Simulation summary

compound & space group & theory & remark & result \\
\hline
Au₂PdSn & P4/mmm, #123 & r²SCAN & - & CIE L* 74; CIE a* 7; CIE b* 1; CIELAB chroma 7 \\
Cs₂Y₂PuS₆ & C2/m, #12 & r²SCAN+rVV10 shifted to the HSE06 gap & - & calculated onset energy in excess of the band gap E_g 0.12 eV; threshold energy for direct absorption of 10 per micrometer 3.20 eV; α_direct at λ = 589 nm 0.00 per μm; ideal solar cell efficiency η (thickness L = 0.5 μm, direct absorption) 11.4 % \\
LaPt₂Zn₃ & P6/mmm, #191 & r²SCAN & - & C11 172 GPa; C12 79.4 GPa; C13 102 GPa; C33 212 GPa; C44 45.6 GPa \\
YTeS & Immm, #71 & r²SCAN+rVV10 & - & mean Bader atomic volume of yttrium 15.2 Å^3; mean Bader atomic volume of tellurium 34.5 Å^3; mean Bader atomic volume of sulfur 28.5 Å^3 \\
C12H12I3N2Sb & P-1 & r²SCAN+rVV10 & - & C45 0.4 GPa; C46 2.1 GPa; C56 0.1 GPa \\
CaZrPt₂As₂ & P6₃/mmc, #194 & r²SCAN & - & shortest Pt–As bond length 2.49 angstrom; shortest Zr–Pt bond length 2.84 angstrom; shortest Ca–As bond length 3.05 angstrom \\
Rb3LiTh2Te6 & C2/m & r²SCAN+rVV10 & - & electric field gradient V_zz at Li 0.011 ×10²¹ V/m²; asymmetry parameter of the electric field gradient at Li 0.44; size of the Li NMR quadrupolar coupling C_Q 0.010 MHz; highest-frequency Li NQR line 0.005 MHz; electric field gradient V_zz at Th 4.28 ×10²¹ V/m²; asymmetry parameter of the electric field gradient at Th 0.10 \\
Ra₃PoSe₂ & P3̄m1, #164 & r²SCAN shifted to the HSE06 gap+SOC & - & refractive index in the long-wavelength limit 2.32; optical permittivity ε_opt 5.38; optical constant n at 589 nm 2.66; long-wavelength birefringence 0.013; birefringence Δn at 589 nm 0.023; threshold energy for direct absorption of 1 per micrometer 2.00 eV \\
Ti9InGa2 & P4/mmm & r²SCAN & metallic, and in good metals electrons carry most of the heat & Pugh's ratio B/G 1.77; longitudinal speed of sound 5.87 km s⁻¹; shear-wave speed c_s 3.33 km s⁻¹; v_m 3.70 km s⁻¹; Debye temperature (Θ_D) 430 K; κ_ph,min 1.1 W m⁻¹ K⁻¹ \\
ZrP₂S₈ & P4̄n2, #118 & r²SCAN+rVV10 & - & E(VB) − E(VB−1) 0.00 eV \\
SrCu₉Sn₄ & I4/mcm, #140 & r²SCAN & - & calculated band gap including spin-orbit coupling 0.00 eV \\
RbCo2As2 & I4/mmm & r²SCAN & - & density of states at the Fermi level 0.36 per eV per atom \\
MgHfB₄ & Immm, #71 & r²SCAN & - & size of the Hf NMR quadrupolar coupling C_Q 818 MHz; highest-frequency Hf NQR line 159 MHz; electric field gradient V_zz at B 0.87 ×10²¹ V/m²; asymmetry parameter of the electric field gradient at B 0.01; size of the B NMR quadrupolar coupling C_Q 0.855 MHz; highest-frequency B NQR line 0.427 MHz \\
MnAl₁₀ & Fd3̄m, #227 & r²SCAN & - & mean Bader atomic volume of manganese 21.7 Å^3; mean Bader atomic volume of aluminum 16.0 Å^3 \\
Sr₄AgAu₂ & Cm, #8 & r²SCAN & - & N(E_F) including spin-orbit coupling 0.64 per eV per atom \\
LiPuN2 & I41/amd & r²SCAN & - & absorption cross section per particle volume (C_abs/V) for a small sphere immersed in water, 400 to 700 nm 9.9 μm²/μm³; absorption cross section per particle volume (C_abs/V) for a small sphere immersed in water, 700 to 1350 nm 7.0 μm²/μm³ \\